DFT results

crystal; symmetry; system; functional; remark; result
HfO2: monoclinic HfO2 with 2 N and 1 Si added, and 1 Hf and 1 O removed, structure d5496e; -; -; our DFT code (PBEsol); -; energy from the start 0.41 eV
GaAs, doped with 10^18.5 cm⁻³ Be, grown at 900 °C with anion share 0.5; -; -; VASP (PBEsol with hybrid band edges); -; "log10 of the holes per cm³ 18.50; acceptor level 0.0202 eV; log10 of the solubility per cm³ 20.20; supersaturation -0.786 eV"
lithium bismuth thorium telluride (LiBi₂Th₄Te₃); R-3m; -; r²SCAN+rVV10; -; "density 9.11 g/cm³; energy above competing phases 69 meV/atom; cohesive energy 5.00 eV/atom; states at Fermi level 0.68 per eV per atom"
BaGd3Pt4; Pmmn; interstitial H; r2SCAN; -; "binding energy of one added H atom 0.25 eV; volume that one added H atom takes up 13.1 Å³; change of the cell's net moment with one H atom added -58.94 μB"
rhombohedral ClOY; -; (0001)-oriented surface; band alignment in G0W0 (on r²SCAN's bands); -; "ionisation energy by G0W0 9.60 eV; electron affinity by G0W0 at the most stable face 2.88 eV"
LaScCu₂ intermetallic; P4/mmm; -; r2SCAN; -; "density 6.41 g/cm³; energy above competing phases 42 meV/atom; cohesive energy 4.11 eV/atom; states at Fermi level 0.75 per eV per atom"
millerite (NiS); -; (10-10)-oriented surface, no spin; PBE; -; surface energy 0.61 J/m²
thorium osmium boride (ThOs₂B₂); Fddd; -; r2SCAN; -; volume 15.2 Å³ per atom
protactinium lead boride (Pa₃PbB); Pm-3m; -; r²SCAN+rVV10; -; volume 23.3 Å³ per atom
AlSb–AlAs alloy (45% AlAs) doped with Be to 10^17.8 cm⁻³ and grown at 850 °C, anion share 1 and a hydrogen partial pressure of 10^0 bar; -; -; our DFT code (r²SCAN); -; acceptor level 0.0421 eV
neptunium oxide (NpO₃); I4/mcm; -; HSE06; -; computed band gap 3.53 eV
Ba₂MgZn₂ intermetallic; P4/mbm; -; PBEsol; -; "density 4.61 g/cm³; states at Fermi level 0.87 per eV per atom"
Rh/Co/Ru(0001) at −1.5% strain, 250 °C; -; -; VASP (RPBE); -; "d-band centre -1.55 eV; lowest exchange energy with the second layer 0.24 eV; CO adsorption energy -1.36 eV; C-O stretch of atop CO 2038 cm⁻¹"
barium copper phosphide (BaCuP); P6₃/mmc; (10-13)-oriented surface; PBE; -; surface energy 0.73 J/m²
CsMgH3; R-3m; -; HSE06; -; computed least direct gap 4.26 eV
cubic BN, doped with 10^19.3 cm⁻³ Be, grown at 1700 °C with anion share 1; -; -; HSE (25% exact exchange, 33% in cubic BN); -; acceptor level 0.251 eV
hexagonal CoNiP; -; (11-21)-oriented surface; RPBE; on the NiP side of (11−21), nearest to Co and P; "barrier to splitting gaseous N2 in RPBE 2.44 eV; barrier to splitting adsorbed N2 in RPBE 2.59 eV; transition-state energy for splitting N2 in RPBE 2.44 eV; energy of N2's fragments side by side in RPBE 0.97 eV"
fluoroperovskite CaF₃Tl; -; -; r²SCAN, with faces that a learned potential relaxed and DFT didn't; -; formation energy of a 5 nm particle, from slabs that a learned potential relaxed and DFT didn't -3.186 eV per atom
cesium iridium germanide (CsIrGe); I4/mmm; -; r2SCAN; -; net moment 0.00 μB per atom
barium manganese iron oxide (Ba₂MnFeO₆); Amm2; gap: HSE06, wavelength: 589, thickness: 500; r²SCAN+U with independent particles and HSE06's gap; -; "spread of the onset of absorption between polarisations 0.11 eV; absorption coefficient at 589 nm 5.09 per μm; limiting solar efficiency of a film 500 nm thick 27.9 %; electronic permittivity by independent particles 6.41"
Pd2Ga3; P-3m1; -; r2SCAN; -; net moment 0.00 μB per atom
cesium strontium palladium antimonide (CsSrPd₃Sb₃); Pmmm; -; r²SCAN+rVV10; -; net moment 0.00 μB per atom
nickel copper antimonide (Ni₇CuSb₂); C2/m; -; r2SCAN; -; net moment 0.00 μB per atom
Si: the Si(001) surface with 1 Ge, 1 P and 3 H added, structure 0a6e70; -; -; our DFT code (PBEsol); -; energy from the start 0.46 eV